Within HSEsol, orthorhombic AlGaScN3 (010) in Imm2, #44 (film 4.4 angstroms in thickness) is found to have an electron affinity of 2.14 eV. Within LDA, a neutral Cd-on-Ga antisite in MgCdGa4O8 in F-43m (28-atom cell, from the pure elements) (remark: doubtful: it includes the strain energy of another functional's geometry) is found to have a formation energy of 4.05 eV.